DFT results

compound  space group  experimental value  functional  energy of formation [eV per atom]
RbPuTeBr2  No. 63  -  r2SCAN+rVV10  -1.75
Tl5PaS4  No. 12  -  r2SCAN+rVV10  -0.80
Nd6TcO12  No. 148  -  r2SCAN  -3.22
ScHfBi  I4/mmm  -  r2SCAN  -0.46
Ca8AsP3I4  No. 166  -  r2SCAN+rVV10  -1.65
YAuO2  No. 194  -  r2SCAN  -2.44
CuPdRhSe4  No. 74  -  r2SCAN  -0.41
Y2NiAg  No. 123  -  r2SCAN  -0.31
Na2BiCrF8  No. 65  -  r2SCAN+U  -2.86
MgZnSnSe4  No. 82  -  r2SCAN+rVV10  -0.81
HgCd5Cl12  No. 12  -  r2SCAN+rVV10  -1.33
MnPd6Bi  No. 123  -  r2SCAN  -0.31
Y2Pt8P  No. 38  -  r2SCAN  -0.95
C12H13N5O2  No. 2  -  r2SCAN+rVV10  -0.11
CsFeGaF6  C2  -  r2SCAN+U  -2.86
Mn2BiTe  No. 187  -  r2SCAN  -0.23
MnTeS2  No. 10  -  r2SCAN+rVV10  -0.54
Rb2Sb3  No. 69  -  r2SCAN+rVV10  -0.46
ordered Ba0.5Ca0.5  No. 51  -  r2SCAN  -0.02
Ac4Co3FeO12  P-1  -  r2SCAN+U  -2.62
TlCuMn2Cl8  No. 147  -  r2SCAN+U+rVV10  -1.14
RhF3  No. 36  RhF3 (R-3c): formation enthalpy -143.6 kcal/mol (298 K)  r2SCAN  -1.72
Li3Mg2F7  No. 36  -  r2SCAN  -3.47
Mn5Ru3  No. 65  -  r2SCAN  -0.14